r2SCAN+rVV10 predicts that a free-standing (001) slab of polar orthorhombic (Pca21) HfO2 with 12 cation layers (polar axis c, bare, faces named by its polarization as cut) (remark: not checked against measurements; the film left that phase as it relaxed, and what it became depends on the search; the phase may yet survive in DFT; a lower form may have been missed) has an effective coordination number (ECN) in cation layer 7, counting from the positively polarised face of 6.7, an effective coordination number (ECN) in cation layer 8, counting from the positively polarised face of 6.7, an effective coordination number (ECN) in cation layer 9, counting from the positively polarised face of 6.6, an effective coordination number (ECN) in cation layer 10, counting from the positively polarised face of 6.4, an effective coordination number (ECN) in cation layer 11, counting from the positively polarised face of 5.9 and an effective coordination number (ECN) in cation layer 12, counting from the positively polarised face of 4.7. r2SCAN+rVV10 gives a free-standing (101) film of 8 cation layers cut from polar orthorhombic (Pca21) ZrO2 (polar axis c, with 2 H2O taken up on each face per 37 Å² cell) (remark: not checked against measurements; it may have no barrier to the lower form; only metastable) an effective coordination number (ECN) in cation layer 7, counting from the positively polarised face of 6.4 and an effective coordination number (ECN) in cation layer 8, counting from the positively polarised face of 5.9. r2SCAN+rVV10 gives a free-standing (011) slab of polar orthorhombic (Pca21) Hf0.5Zr0.5O2 with 8 cation layers (polar axis c, Hf and Zr in alternate planes, with 2 × (O replaced by 2 F) on each face per 37 Å² cell) (remark: not checked against measurements) an effective coordination number (ECN) in cation layer 7, counting from the positively polarised face of 6.6 and an effective coordination number (ECN) in cation layer 8, counting from the positively polarised face of 5.6.